First-principles data

InGa2B2Sb5 [R3m] by r²SCAN -> formation energy 0.20 eV/atom
Ta4AlC3 [P6_3/mmc, No. 194] by vdW-DF3-opt2 -> density of states within about 0.4 eV of the Fermi level 0.320 states/eV per atom